## Pca2_1 ZrO2:(Al,Ge) with 12.5% Al and 6.25% Ge on the cation sublattice and 3.12% charge-compensating V_O on the O sublattice, stress-free, one Zr26Al4Ge2O62 SQS, monodomain, 1 = long axis, 3 = polarization direction with fluorite as the nonpolar reference
r2SCAN+rVV10 results
remark: not checked against measurements; the polar phase is strongly distorted; uncertain, as one strain is very soft
piezoelectric strain coefficient d33: -4.5 pm/V
piezoelectric strain coefficient d31: -13.6 pm/V
piezoelectric strain coefficient d32: -6.4 pm/V
piezoelectric strain coefficient d15: 9.3 pm/V
piezoelectric strain coefficient d24: -0.6 pm/V

## amorphous gallium zinc oxide with an atomic Ga:Zn ratio of 1:2, Ga atom (bonded to 4 O; 2.62 Å from the defect) at interstitial H (charge -1; as a hydroxyl; nearest metals Zn at 2.3 Å, Zn at 2.4 Å, Ga at 2.6 Å, Ga at 2.6 Å and Ga at 2.9 Å)
HSE06 on r2SCAN geometries results
remark: such values missed their lab check; a learned potential made the glass; metals trap two of the electrons, and in HSE06 such forms are almost never as stable as charge +1
C_Q(⁷¹Ga): -10.5 MHz

## an isolated pair of neutral N and Te atoms, lowest electronic state found, relative to the separate atoms
scalar-relativistic r2SCAN results
remark: not checked against measurements
V(r = 0.15 Å): 11834.0 eV
V(r = 0.2 Å): 6848.1 eV
V(r = 0.25 Å): 4238.2 eV
V(r = 0.3 Å): 2786.2 eV
V(r = 0.35 Å): 1937.1 eV
V(r = 0.4 Å): 1402.4 eV

## Cl-covered Si(001)-(2×1) with rebonded SB step edges, apart from the reacting sites, reaction CH3* + H* → CH4(g) (recombinative desorption) at two neighbouring rebonded atoms at a step's foot (Ge-CH3 and Ge-H), cell cross-section 4.73 nm² parallel to the surface
HSE06-D3(BJ)//r2SCAN+rVV10 with a CCSD(T) cluster correction results
remark: not checked against measurements; a state with two lone dangling bonds may have a lower, spin-polarized form
energy change of reaction up to the adsorbed products: 1.39 eV

## clean (100)-oriented TiN surface, bis(ethylcyclopentadienyl)ruthenium adsorbed on a full inhibitor layer of 3-hexyne (bound by hexyne → C6H9* + ½ H2; 2.8 per nm²), cell footprint 1.78 nm²
optB88-vdW//r2SCAN+rVV10 results
remark: not checked against measurements; its electronic state is in doubt
molecular adsorption energy, E(surface + molecule) − E(surface) − E(molecule): -0.92 eV

## solid Al2(C8H20N3)H5 (C8H20N3 has SMILES CN(C)CC[N-]CCN(C)C), molecular crystal, space group P212121, 4 formula units per primitive cell
rev-vdW-DF2 results
remark: this method missed its lab check on differences between like compounds; this functional's sublimation energies depend on the pseudopotentials
static sublimation energy without vibrational contributions: 117.5 kJ/mol
latent heat of sublimation at 298 K, estimated by subtracting 2RT from the static energy: 112.6 kJ/mol
negative of the intermolecular contribution to the lattice energy (−U_inter): 124.7 kJ/mol
energy of the gas-phase optimised molecule relative to the isolated molecule in its crystal conformation: -7.1 kJ/mol

## Mo3Al in Pm-3n, free-standing 0.43 nm thick (100) film, 3 atomic layers, both faces Al/Mo-terminated, 300 K, current along the less conductive in-plane <100> axis
r²SCAN results
remark: not checked against measurements; magnetic here, unlike the bulk, perhaps spuriously; functionals differ widely on its moments
ballistic-limit G/W (chemical potential shift Δμ = -0.2 eV): 4.98 G₀/nm
ballistic-limit G/W (chemical potential shift Δμ = -0.1 eV): 4.90 G₀/nm
ballistic-limit G/W (chemical potential shift Δμ = +0.1 eV): 4.00 G₀/nm
ballistic-limit G/W (chemical potential shift Δμ = +0.2 eV): 3.96 G₀/nm

## an isolated pair of neutral Pt and Hg atoms, lowest electronic state found
scalar-relativistic r2SCAN results
highest occupied one-electron energy level at an internuclear separation of 1 Å: -6.61 eV
highest occupied one-electron energy level at an internuclear separation of 1.1 Å: -5.84 eV
highest occupied one-electron energy level at an internuclear separation of 1.2 Å: -5.86 eV
highest occupied one-electron energy level at an internuclear separation of 1.3 Å: -4.85 eV
highest occupied one-electron energy level at an internuclear separation of 1.4 Å: -4.98 eV
highest occupied one-electron energy level at an internuclear separation of 1.5 Å: -5.15 eV

## amorphous Si3N4 with 4.3 NH2 and 4.3 NH per nm², reaction NH2* + Si(OH)(OtBu)3 → C12H27O4Si* + NH3 (Si(OH)(OtBu)3 = tris(tert-butoxy)(hydroxy)silane), 1.16 nm² cell, gas at 10 Pa
transition-state theory on optB88-vdW//r2SCAN+rVV10 results
remark: r2SCAN+rVV10 missed its lab check on sticking probabilities; a lower path may exist; crowded by its periodic images; its edge-sharing tetrahedra may be unusually reactive; one patch of a glass that a learned potential made; the slab has a lower form; with estimated vibrations
Arrhenius activation energy of the reaction from the adsorbed state at 250 °C: 1.17 eV
log10 of the rate constant from the adsorbed state in s⁻¹ at 250 °C: -0.2
decadic logarithm of the reverse reaction rate constant, k in s⁻¹, at 250 °C: 0.7
log10 of the probability of reaction per gas-surface collision at 250 °C: -4.4

## reaction RhH(PF3)4(g) → Rh(s) + 4 PF3(g) + 1/2 H2(g)
ωB97M(2) with measured sublimation enthalpies results
remark: the same calculation in ωB97M-V missed its lab check
ΔH_rxn(298 K): 2.12 eV

## V_S in free-standing phosphorene-like (puckered) monolayer SnS
r2SCAN+rVV10 with spin–orbit coupling results
remark: an unsure charge correction; such values missed their lab check
charge-state transition level (2+/+) referenced to the VBM: 0.41 eV
charge-state transition level (2+/+) under the CBM: 1.38 eV
ε(+2/+1) vs. vacuum: -4.55 eV
charge-state transition level (-/2-) referenced to the VBM: 1.75 eV
charge-state transition level (-/2-) under the CBM: 0.03 eV
ε(-1/-2) vs. vacuum: -3.21 eV

## amorphous InGaZnO4, In atom (with a share of the trapped electrons; neighbours O at 2.14, 2.19, 2.25, 2.32 and 2.40 Å; nearest metal Zn at 2.73 Å; 2.82 Å from the defect) at interstitial H (charge -1; as a hydroxyl; nearest metals Zn at 2.4 Å, Zn at 2.6 Å, In at 2.8 Å, In at 2.8 Å and In at 2.9 Å)
r2SCAN ΔSCF results
remark: not checked against measurements; a learned potential made the glass; it may ionize in a larger cell; metals trap two of the electrons, and in HSE06 such forms are almost never as stable as charge +1; without the cell's charged background, about 0.2 eV higher per unit of positive charge
indium 3d core-level binding energy minus its mean value in the film without defects: -0.78 eV